{"compound": "LiMgInBr6", "space_group": "P-31c", "method": "r2SCAN+rVV10", "NN Mg–Br separation [angstrom]": 2.66, "NN In–Br separation [angstrom]": 2.69, "NN Li–Br separation [angstrom]": 2.79}
{"compound": "Y6As3PSe2", "space_group": "C2/m", "method": "r2SCAN meta-GGA", "real relative permittivity (n² − k²) at 633 nm": 7.2, "optical dielectric constant (imaginary part, 633 nm)": 3.3}
{"compound": "Sr2IrSbN", "space_group": "P4/mmm", "method": "r2SCAN+rVV10", "density of electronic states at εF [per eV per atom]": 0.42}
{"compound": "Pb8Cd(BO3)6", "space_group": "R-3", "method": "HSE06 hybrid DFT", "calculated minimum direct band gap [eV]": 4.13, "calculated band gap in the presence of spin-orbit coupling [eV]": 3.94, "calculated direct gap Eg,dir with spin-orbit coupling included [eV]": 4.02}